Simulation summary

At the r2SCAN+rVV10 level, the BiIn2Te3(010) surface (No. 71) shows a surface energy of 0.35 J/m².
According to r2SCAN+rVV10, the (101) surface of Sc5SiTe5 (C2/m) has a surface energy of 0.64 J/m².
According to r2SCAN, the FeCo4(121) surface (No. 87) has a surface energy of 2.53 J/m².
At the r2SCAN+rVV10 level, the ZnIn2SnSb4(211) surface (No. 121) shows a surface energy of 0.62 J/m².
According to r2SCAN, the (110) surface of Mn3Co4Ge (I4/mmm) has a surface energy of 2.16 J/m².
According to r2SCAN+rVV10, the SrAu2SiSe4(011) surface (No. 20) has a surface energy of 0.36 J/m².
According to r2SCAN+rVV10, the (20-21) surface of C40 TaSi2 (P6422) has a surface energy of 2.60 J/m².
According to r2SCAN, the (10-11) surface of 27R-SiC (R3m) (remark: may be polar) has a surface energy of 3.34 J/m². Experimentally, SiC (hexagonal, P63mc) has a mean surface energy of 3 J/m².
At the r2SCAN level, the Nb2Si(110) surface (No. 140) shows a surface energy of 2.78 J/m².
At the r2SCAN level, the Cu2HgSiTe3Se(110) surface (No. 8) shows a surface energy of 0.35 J/m².
At the r2SCAN+rVV10 level, the MnFeGa2(100) surface (No. 123) shows a surface energy of 1.74 J/m².
According to r2SCAN+rVV10, the NaLaNb4O12(310) surface (No. 139) has a surface energy of 1.24 J/m².
At the r2SCAN+rVV10 level, the Na3Cd2In9(001) surface (No. 71) shows a surface energy of 0.65 J/m².
According to r2SCAN, the (121) surface of K2MgO2 (Ibam) has a surface energy of 0.57 J/m².
According to r2SCAN+rVV10, the HgCd4Te5(11-26) surface (No. 160) (remark: perhaps lowered by a distortion) has a surface energy of 0.47 J/m².
At the r2SCAN level, the (10-1) surface of TiMoS3 (P21/m) shows a surface energy of 0.23 J/m².
At the r2SCAN level, the MnPt8(110) surface (No. 139) shows a surface energy of 1.98 J/m².
At the r2SCAN level, the (101) surface of ZnGaAlS4 (I-4) shows a surface energy of 0.73 J/m².
According to r2SCAN, the (023) surface of Ti4InC2 (Cmcm) has a surface energy of 1.90 J/m².
At the PBEsol level, the Si2ON2(010) surface (No. 36) shows a surface energy of 2.17 J/m².
At the r2SCAN+rVV10 level, the AgTe2(201) surface (No. 205) shows a surface energy of 0.48 J/m².
According to r2SCAN+rVV10, the tetragonal double perovskite Sr2GaSbO6(110) surface has a surface energy of 1.56 J/m².
According to r2SCAN, the (230) surface of MgGa2GeN4 (Pmn21) has a surface energy of 1.84 J/m².
At the r2SCAN level, the (10-2) surface of Y6Pt2C (P21/c) shows a surface energy of 1.11 J/m².